Calculated properties

crystal & case & theory & remark & result \\
\hline
α-cristobalite SiO$_{2}$(101) with 4.9 single Si-OH groups per nm² & reaction O-MoCl4* + N2H4 → O-MoCl3(NHNH2)* + HCl (co-reactant's ligand exchange; following O-H* + MoCl5 → O-MoCl4* + HCl; the grafted Mo is bonded to one O of the surface), lateral cell area of 1.63 nm² & r²SCAN+rVV10 & - & Bader atomic charge Q(O) of the reacting atom in the transition-state structure -1.38 e; Bader atomic charge Q(Mo) of the reacting atom in the transition-state structure 2.25 e; Bader atomic charge Q(Cl) of the reacting atom in the transition-state structure -0.61 e; Bader atomic charge Q(N) of the reacting atom in the transition-state structure -0.80 e \\
clean amorphous HfO$_{2}$ surface & ligand transfer O* + COF2 → O-COF* + F*, which hands F to a top Hf atom (originally bonded to 5 O), A = 1.19 nm² per surface cell & r²SCAN+rVV10 & one patch of a glass that a learned potential made & q$_{TS}$(O) of the reacting atom (Bader) -1.27 e; q$_{TS}$(Hf) of the reacting atom (Bader) 2.68 e; q$_{TS}$(C) of the reacting atom (Bader) 2.39 e; q$_{TS}$(F) of the reacting atom (Bader) -0.65 e \\